Computed values

Crystal  Case  Theory  Remark  Result
amorphous Al2O3 between TaN(001) electrodes with 4.8 more O per nm²  model's only N atom bonded to five Ta and one Al in the electrode in a stack  PBEsol on r2SCAN geometries  atoms' shifts narrowly missed their lab check; one small model of the interface; the stack has a lower, rebuilt form  N 1s XPS chemical shift in the initial-state picture, measured from the mean line position inside the electrode -0.61 eV
Si₃N₄ on the polar planes of Al₀.₂₅Ga₀.₇₅N  model's only N atom bonded to three Ga and one H in the Al0.25Ga0.75N in a stack  PBEsol on HSE06 geometries  atoms' shifts narrowly missed their lab check; one small model of the interface  initial-state N 1s binding-energy shift (relative to the mean line inside the Al0.25Ga0.75N) 0.51 eV